Calculated properties

NbMo3S6Se2 in Pm, As substituting for Se (next to 1 Mo and 2 Nb), 1 in 4
functional: HSEsol
density of states within about 0.4 eV of the Fermi level: 0.187 states/eV per atom

Mn5Si3-type Y5Si3, Cd_Si, 8.33% Cd doping
functional: r²SCAN+rVV10+SOC
density of states within about 0.4 eV of the Fermi level: 0.629 states/eV per atom

Hf5Ti2C7 in P-1, neutral Hf vacancy (site 3 of 3), 42-atom cell
functional: vdW-DF3-opt2
density of states within about 0.4 eV of the Fermi level: 0.257 states/eV per atom

NbRuNiAl in F-43m, cubic
functional: DFT (r2SCAN)
density of states within about 0.4 eV of the Fermi level: 0.906 states/eV per atom

Ti6Ru4CuRh in I4/mmm, tetragonal
functional: vdW-DF-C09
density of states within about 0.4 eV of the Fermi level: 0.602 states/eV per atom

ZrTiSn in P-62m, hexagonal
functional: r²SCAN+SOC
density of states within about 0.4 eV of the Fermi level: 0.690 states/eV per atom

YScAsSe in R3m, neutral Se vacancy, 52-atom cell
functional: DFT (LDA)
density of states within about 0.4 eV of the Fermi level: 0.507 states/eV per atom

Hf2Ta3Ge4 in P21/c, monoclinic, neutral Ge_Ta (14-fold site), 36-atom simulation cell
functional: hybrid DFT (HSE06)
density of states within about 0.4 eV of the Fermi level: 0.279 states/eV per atom

TiNiP in Pnma, orthorhombic, Pt_Ni, 1 in every 8 substituted
functional: SOGGA11
density of states within about 0.4 eV of the Fermi level: 0.682 states/eV per atom

Zr4Co7Ge6 in Im-3m, cubic
functional: DFT (LDA)
density of states within about 0.4 eV of the Fermi level: 0.566 states/eV per atom

V3SiC in Cmcm, orthorhombic, N_C, 1 in every 6 substituted
functional: DFT (r2SCAN)
density of states within about 0.4 eV of the Fermi level: 0.599 states/eV per atom

Ti3TaMo8 in Immm, orthorhombic, Fe_Mo (next to 4 Mo, 1 Ta and 3 Ti), 1 in every 24 substituted
functional: vdW-DF2
density of states within about 0.4 eV of the Fermi level: 0.820 states/eV per atom

ScNi9Ge2 in P4/mmm, tetragonal, Si_Ge, 1 in every 8 substituted
functional: hybrid DFT (HSE06)
density of states within about 0.4 eV of the Fermi level: 0.471 states/eV per atom

In4Sb3Se in I-42m, tetragonal, neutral V_Se, 32-atom simulation cell
functional: DFT (LDA)
density of states within about 0.4 eV of the Fermi level: 0.177 states/eV per atom

ordered Ta0.0625Nb0.9375 in Cmmm, orthorhombic
functional: TM
density of states within about 0.4 eV of the Fermi level: 1.439 states/eV per atom

ordered Sn0.5Ge2.5C in Cm, monoclinic
functional: OFR2
density of states within about 0.4 eV of the Fermi level: 0.052 states/eV per atom

SrAuP in Immm, orthorhombic
functional: DFT-PBEsol
remark: doubtful
density of states within about 0.4 eV of the Fermi level: 0.150 states/eV per atom

Nb8Pd in I4/mmm, tetragonal, neutral V_Nb (14-fold site), 27-atom simulation cell
functional: r²SCAN+SOC
density of states within about 0.4 eV of the Fermi level: 0.917 states/eV per atom

SrCuO2 in Cmcm, orthorhombic, Rb_Sr, 25% Rb doping
functional: AM05
density of states within about 0.4 eV of the Fermi level: 0.215 states/eV per atom

RhSn2 in I4/mcm
functional: rev-vdW-DF2
density of states within about 0.4 eV of the Fermi level: 0.409 states/eV per atom

ScS in P63/mmc, (11-20) surface, 3.6 Å film
functional: BEEF-vdW
density of states within about 0.4 eV of the Fermi level: 0.655 states/eV per atom

skutterudite PrRu4P12
functional: DFT (r2SCAN)
density of states within about 0.4 eV of the Fermi level: 0.457 states/eV per atom
spin polarisation near the Fermi level: 50.01 %
largest spin moment on one atom: 2.030 μB

BaAg6P2 in P4/mmm, tetragonal, neutral V_P, 36-atom simulation cell
functional: vdW-DF2
density of states within about 0.4 eV of the Fermi level: 0.249 states/eV per atom

Mg3Y3Pt2Al in P31m, trigonal, neutral Mg_Al, 54-atom simulation cell
functional: rev-vdW-DF2
density of states within about 0.4 eV of the Fermi level: 0.694 states/eV per atom